First-principles data

Compound & Symmetry & Case & Method & Remark & Result \\
\hline
(101) surface of α-cristobalite SiO$_2$ with 4.9 Q³ silanols/nm² & - & band of the rock of CH3 bonded to N (mixed with the antisymmetric deformation of CH3 bonded to N; the highest in wavenumber of 3 such; one mode per cell) at the reacting site before the step O-Hf(C5H5)(NMe2)(OH)* + H2O → O-Hf(C5H5)(OH)2* + HNMe2 (earlier: HfCp(NMe2)3 binds at O-H and loses NMe2 as HNMe2, then H2O replaces the grafted group's NMe2 with OH, releasing HNMe2), in-plane cell area of 1.6 nm² & rev-vdW-DF2 & such values missed their lab check in r2SCAN+rVV10 & band position (harmonic approximation) 1234 cm^-1 \\
hydroxylated (-111) face of monoclinic-phase HfO$_2$ with singly coordinated OH at 2.3 nm⁻² and bridging OH at 2.3 nm⁻² & - & band of the antisymmetric Hf-O stretch of O bonded to four Hf (one mode per cell) at the reacting site before the step (O)2HfCl2* + H2O → (O)2HfCl(OH)* + HCl (earlier: HfCl4 binds at O-H and loses Cl as HCl, then the grafted group loses Cl as HCl to another O-H), in-plane cell area of 1.3 nm² & r²SCAN+rVV10 & such values missed their lab check in r2SCAN+rVV10; less sure, as it couples to atoms that were held & band position (harmonic approximation) 564 cm^-1; harmonic wavenumber with deuterium substituted for hydrogen 564 cm^-1 \\
OH-terminated α-Al$_2$O$_3$(0001) with 15.3 bridging OH nm⁻² & - & band of the O-H stretch of weakly hydrogen-bonded OH bonded to two Al (the lower in wavenumber of 2 such; one mode per cell) at the reacting site before the step O-SiMe3* + Al2Me6 → O-Al2Me5* + SiMe4 (earlier: SiMe3(NMe2) binds at O-H and loses NMe2 as HNMe2), in-plane cell area of 1.4 nm² & r²SCAN+rVV10 & such values missed their lab check in r2SCAN+rVV10 & band position (harmonic approximation) 3853 cm^-1; harmonic wavenumber with deuterium substituted for hydrogen 2803 cm^-1 \\
alpha-quartz germanium(IV) oxide & - & hafnium–silicon defect pair (Hf$_{Ge}$–Si$_{Ge}$), charge 0, C1 symmetry, local vibrational mode: the 3rd highest of 9, mainly a stretch of O-Si & HSE06 at r²SCAN's lattice & its lab check passed, but had no case like this; may lie within the host's longitudinal optical band & harmonic wavenumber ν̃ 1034 cm^-1 \\
Si$_2$N$_2$O (disilicon dinitride oxide) & Cmc2$_1$ & aluminum–vacancy defect pair (Al$_{Si}$–Vac$_{O}$), charge -1, C1 symmetry, local vibrational mode: the highest of 2, mostly of atoms other than the defect's Al, in a phonon gap & PBEsol at r²SCAN's lattice & its lab check passed, but had no case like this & harmonic wavenumber ν̃ 856 cm^-1 \\
amorphous InGaZnO4 with 6.9 OH per nm² & - & band of the antisymmetric C-H stretch of CH3 bonded to Al (2 modes per cell) at the reacting site before the step O-AlMe(OiPr)* + H2O → O-Al(OH)(OiPr)* + CH4 (earlier: AlMe2(OiPr) monomer binds at O-H and loses Me as CH4), 1.2 nm² cell & r²SCAN+rVV10 & such values missed their lab check in r2SCAN+rVV10; one small patch, and a learned potential made the glass & harmonic freq. (intensity-weighted avg.) 3083 cm^-1; anharmonic vibrational frequency in the Morse approximation 2955 cm^-1; harmonic wavenumber with deuterium substituted for hydrogen 2278 cm^-1 \\
a-Si$_3$N$_4$ with NH$_2$ and NH surface densities of 4.3 and 4.3 nm⁻² & - & gain peak (mostly the umbrella of CH3 bonded to Si) in the infrared difference spectrum (after less before, reacting groups only, field normal to the surface, 20 cm-1 line width) of the step N-H* + SiMe3(NMe2) → N-SiMe3* + HNMe2, in-plane cell area of 1.2 nm² & r²SCAN+rVV10 & such values missed their lab check in r2SCAN+rVV10; one small patch, and a learned potential made the glass; the product may have lower forms & band position (harmonic approximation) 1264 cm^-1 \\
m-zirconium(IV) oxide & - & carbon–hafnium defect pair (C$_{O}$–Hf$_{Zr}$), charge +4, at a 3-fold site of O, C1 symmetry, local vibrational mode: the 2nd highest of 3, an asymmetric O-C-O stretch & PBEsol at r²SCAN's lattice & its lab check passed, but had no case like this; the structure may be metastable in r2SCAN & harmonic wavenumber ν̃ 1187 cm^-1 \\
Mo(110) bearing 0.5 ML O at threefold hollow sites in a (2×1) arrangement & - & band of the antisymmetric C-H stretch of CH3 bonded to Si (6 modes per cell) at the reacting site after the step SiMe3(NMe2) → SiMe3* + NMe2*, in-plane cell area of 1.1 nm² & PBEsol & such values missed their lab check in r2SCAN+rVV10; the product may have lower forms & harmonic freq. (intensity-weighted avg.) 3028 cm^-1 \\
otherwise H-covered Si(110) & - & band of the symmetric As-H stretch of AsH2 bonded to Ge (mixed with the Si-H stretch of SiH bonded to three Si; one mode per cell) at the reacting site after the step AsH3(g) → AsH2* + H* (at two bonded surface atoms (bare Ge and bare Ge)), 1.3 nm² cell & r²SCAN+rVV10 & the product may have lower forms & band position (harmonic approximation) 2163 cm^-1; anharmonic vibrational frequency in the Morse approximation 2085 cm^-1; harmonic wavenumber with deuterium substituted for hydrogen 1540 cm^-1 \\
bare Ru(0001) & - & band of the rock of CH3 bonded to C (mixed with the wag of CH2 bonded to C and Zn; the 2nd highest in wavenumber of 4 such; one mode per cell) at the reacting site after the step ZnEt2 → ZnEt* + Et*, 1.0 nm² cell & r²SCAN+rVV10 & such values missed their lab check in r2SCAN+rVV10; the product may have lower forms & band position (harmonic approximation) 1144 cm^-1; harmonic wavenumber with deuterium substituted for hydrogen 945 cm^-1 \\
wurtzite ZnO & P63mc & Na on Zn's site next to Si on Zn's site, charge +1, C1 symmetry, local vibrational mode: the highest of 4, mainly a stretch of O-Si & HSE06 at r²SCAN's lattice & its lab check passed, but had no case like this & harmonic wavenumber ν̃ 914 cm^-1 \\
molybdenite (moly disulfide) & P6$_3$/mmc & fluorine–oxygen defect pair (F$_{S}$–O$_{S}$), 2H polytype, at the measured lattice, charge -1, Cs symmetry, local vibrational mode: the highest of 4 & RPBE & - & harmonic wavenumber ν̃ 509 cm^-1 \\
bare Ir(111) & - & band of the antisymmetric C-H stretch of CH3 bonded to N (the highest in wavenumber of 3 such; one mode per cell) at the reacting site after the step Hf(NMe2)4 → Hf(NMe2)3* + NMe2*, 1.0 nm² cell & r²SCAN+rVV10 & such values missed their lab check in r2SCAN+rVV10; the product may have lower forms & band position (harmonic approximation) 3119 cm^-1; anharmonic vibrational frequency in the Morse approximation 2982 cm^-1; harmonic wavenumber with deuterium substituted for hydrogen 2304 cm^-1 \\
4H-carborundum & P6$_3$mc & aluminum–boron defect pair (Al$_{Si}$–B$_{C}$), 4H polytype, charge +4, C3v symmetry, local vibrational mode: the 2nd highest of 2, mostly of atoms other than the defect's B, in a phonon gap & RPBE at r²SCAN's lattice & its lab check passed, but had no case like this & harmonic wavenumber ν̃ 666 cm^-1 \\
H$_2$S-covered zinc-blende ZnS(110) (one molecule per topmost Zn, degree of dissociation into SH and H equal to 1/3) & - & band of the wag of SH2 bonded to Zn (the highest in wavenumber of 3 such; one mode per cell) at the reacting site after the step S-H* + MoO2Cl2 → S-MoO2Cl* + HCl, in-plane cell area of 1.2 nm² & r²SCAN+rVV10 & the product may have lower forms & band position (harmonic approximation) 611 cm^-1; harmonic wavenumber with deuterium substituted for hydrogen 444 cm^-1 \\
clean rutile SnO$_2$(110) & - & band of the Mo-O stretch of O bonded to Mo (one mode per cell) at the reacting site after the step MoO2Cl2 → MoO2Cl* + Cl*, in-plane cell area of 1.3 nm² & r²SCAN+rVV10 & such values missed their lab check in r2SCAN+rVV10; the product may have lower forms & band position (harmonic approximation) 1048 cm^-1 \\